At the transition-state theory on optB88-vdW//r²SCAN+rVV10 (no better than guessing on published processes) level, the initial uptake of TiI4 with no inhibitor on H/Si(100)-(2×1) (1 H per dimer atom) vs a-SiO2 (OH density 4.1 nm⁻²) (precursor pressure at the surface 10 Pa) (remark: r2SCAN+rVV10 missed its lab check on sticking probabilities; first steps on ideal surfaces, not a film's selectivity; one patch of a glass that a learned potential made; the limits are for a further step that takes 1 s or no time; the slab has a lower form; this approach missed its lab check on selectivity; uptake on SiO2 may be too low) shows a lower-limit uptake-rate ratio of hydrogen-passivated silicon to SiO2 at 250 °C (log10 scale) of -15.0, a lower-limit uptake-rate ratio of hydrogen-passivated silicon to SiO2 at 400 °C (log10 scale) of -11.5, a lower-limit uptake-rate ratio of hydrogen-passivated silicon to SiO2 at 550 °C (log10 scale) of -9.2, an upper bound on log10 of the ratio of the uptake rate on H-terminated Si to that on SiO2 at 250 °C of -9.1, an upper bound on log10 of the ratio of the uptake rate on H-terminated Si to that on SiO2 at 400 °C of -6.9 and an upper bound on log10 of the ratio of the uptake rate on H-terminated Si to that on SiO2 at 550 °C of -5.5.